Compound; Symmetry; System; Method; Result
NbMnSe5; P21/m, No. 11; -; r2SCAN+rVV10; volume 22.0 Å³ per atom
La3BiO6; R-3; -; hybrid DFT (HSE06); volume 18.0 Å³ per atom
Hf3MgN4; Cmmm, No. 65; -; DFT (r2SCAN); "shear modulus 178 GPa; Young's modulus (Y) 430 GPa"
Ca5Sb2Te2; C2/m; -; r2SCAN+rVV10; "mass density 3.56 g cm⁻³; energy above the convex hull of competing phases 177 meV per atom; cohesive energy (E_coh) 3.78 eV/atom"
Sc3SbTe3; I4132, No. 214; point defect B_i; r2SCAN+rVV10; "binding energy (BE) of one additional B atom -2.54 eV; partial atomic volume of a single added B atom 7.4 Å^3; change in total magnetic moment of the cell on adding one B atom 0.00 μ_B"
In2Sc4O; I4/mmm, No. 139; -; r2SCAN+rVV10; bulk modulus B_0 86 GPa
SnAlCa2Si2O9F; P1, No. 1; -; DFT (r2SCAN); volume 11.6 Å³ per atom
In2CaO4; Fd-3m, No. 227; -; r2SCAN+rVV10; electron effective mass 0.32 m_e
NiY2Tb; Pnma, No. 62; (031) face; DFT (r2SCAN); surface energy 1.08 J m⁻²
AlGe; Pbca, No. 61; (101) face; DFT (r2SCAN); ionization potential (IP) 4.49 eV
VFeSbO6; P42nm, No. 102; -; hybrid DFT (HSE06); volume 10.5 Å³ per atom
α-BaZn2As2; Pnma; (102) surface; DFT (r2SCAN); surface energy 0.69 J m⁻²